formula & space group & measured & method & remark & formation energy [eV/atom] \\
\hline
SnGe3S8 & P1 & - & GGA-PBEsol & - & -0.32 \\
trigonal TiMo3Si2C6 & P3m1, No. 156 & - & HSE & - & 0.25 \\
monoclinic BaBi2S3O3 & Cm, No. 8 & - & r²SCAN & - & -0.98 \\
orthorhombic MnFe2Al3 & Cmmm, No. 65 & - & MS1 & doubtful: it includes the strain energy of another functional's geometry & -0.33 \\
rhombohedral zinc monoxide (ZnO) & R3m, No. 160 & ZnO (wurtzite, P63mc): formation enthalpy = -350 kJ/mol (300 K) & DFT-LDA & doubtful: it includes the strain energy of another functional's geometry & -1.72 \\
Cs2HfCl2I4 & C2/m & - & DFT-LDA & - & -1.98 \\
monoclinic ordered PbSe0.5S0.25Te0.25 & Pm, No. 6 & - & GGA-PBEsol & - & -0.37 \\
MgLaNiSi2 & I-4m2 & - & HSE & - & -0.62 \\
tetragonal Ti3Pt2Ga & P4/mmm, No. 123 & - & TM & - & -0.77 \\
tetragonal WNi2Cu & P4/mmm, No. 123 & - & r²SCAN & - & 0.05 \\
Ti2PdNi3Al2 & P-4m2 & - & HSE & - & -0.68 \\
In3AlPSb3 & P3m1 & - & GGA-PBEsol & - & -0.05 \\